First-principles data

CdI2-type HfS2, 2D form, layer count 1 by HSE06 hybrid DFT => computed band gap Eg 2.02 eV [experiment: bulk HfS2 (P-3m1): band gap = 1.96 eV (indirect)]
Al2SbBi (P-4m2, #115), Se_Bi defect, 25% Se doping by revPBE => computed E_gap (HOMO-LUMO) 0.000 eV
Tl3ClBr2 (P-6m2, #187), S_Br defect, 1 of 8 replaced by DFT (PBEsol) => cell parameter a 4.354 Å, unit-cell parameter c 11.89 Å, average nearest-neighbor distance at the 6-coordinate dopant site 3.019 Å, change in average atomic volume -3.834 %
Ca3TiCBi2 (P-6m2, #187) by DFT (PBE) => N(E) within ~0.4 eV of EF 0.701 states/eV per atom